HfRbFrF6 in Cm
functional: DD-r2SCANH with spin-orbit coupling
offset of the lowest direct gap above the band gap computed with DD-r²SCANH: 0.00 eV

MgCeF6 in Fm-3m
functional: DD-r2SCANH with spin-orbit coupling
offset of the lowest direct gap above the band gap computed with DD-r²SCANH: 0.00 eV

CsAsF6 in R-3m
functional: DD-r2SCANH with spin-orbit coupling
offset of the lowest direct gap above the band gap computed with DD-r²SCANH: 0.12 eV

NaLuSe2 in R-3m
functional: DD-r2SCANH with spin-orbit coupling
offset of the lowest direct gap above the band gap computed with DD-r²SCANH: 1.24 eV

tribarium silicate in I4/mcm
functional: DD-r2SCANH with spin-orbit coupling
offset of the lowest direct gap above the band gap computed with DD-r²SCANH: 0.03 eV

CsTlWO4 in Pnma
functional: DD-r2SCANH with spin-orbit coupling
offset of the lowest direct gap above the band gap computed with DD-r²SCANH: 0.05 eV

LuZn3N3 in P63/mmc
functional: DD-r2SCANH with spin-orbit coupling
offset of the lowest direct gap above the band gap computed with DD-r²SCANH: 0.00 eV

SrI2-type calcium chloride
functional: DD-r2SCANH
offset of the lowest direct gap above the band gap computed with DD-r²SCANH: 0.00 eV

beryllium carbonate in Cc
functional: DD-r2SCANH
offset of the lowest direct gap above the band gap computed with DD-r²SCANH: 0.22 eV

ThGe2O6 in C2/m
functional: DD-r2SCANH with spin-orbit coupling
offset of the lowest direct gap above the band gap computed with DD-r²SCANH: 0.05 eV

LuRb3Br6 in R-3c
functional: DD-r2SCANH with spin-orbit coupling
offset of the lowest direct gap above the band gap computed with DD-r²SCANH: 0.01 eV

zinc metaarsenite in P42/mbc
functional: DD-r2SCANH with spin-orbit coupling
offset of the lowest direct gap above the band gap computed with DD-r²SCANH: 0.07 eV

Kurrol's salt (sodium metaphosphate) in P21/c
functional: DD-r2SCANH
offset of the lowest direct gap above the band gap computed with DD-r²SCANH: 0.00 eV

potassium aurate in Cmcm
functional: DD-r2SCANH with spin-orbit coupling
offset of the lowest direct gap above the band gap computed with DD-r²SCANH: 0.50 eV

ZrSiP2N6 in C2/c
functional: DD-r2SCANH with spin-orbit coupling
offset of the lowest direct gap above the band gap computed with DD-r²SCANH: 0.00 eV

Au3LiNa4O4 in Cm
functional: DD-r2SCANH with spin-orbit coupling
offset of the lowest direct gap above the band gap computed with DD-r²SCANH: 0.50 eV